Q: What does B3LYP-D4/C-PCM with no outer waters give for aqueous [HfCl4(OH)2]²⁻ (octahedral, singlet)?
A: The shortest bond distance d(Hf–Cl) is 2.549 angstrom, the maximum bond length r_max(Hf–Cl) is 2.581 angstrom and the Hf–O distance to the hydroxido ligand is 2.013 angstrom.